First-principles data

Task: estimate the DFT (LDA) result for NbGa in Cmcm, No. 63.
Answer: electronic DOS in a window of about ±0.2 eV centered on the Fermi energy 0.271 states/eV per atom and Fermi-surface average of v_F 4.481 10⁵ m/s

Task: estimate the DFT-HSE06 result for TiCu₂Sn in I4/mmm, No. 139.
Answer: electronic DOS in a window of about ±0.2 eV centered on the Fermi energy 0.496 states/eV per atom and Fermi-surface average of v_F 4.862 10⁵ m/s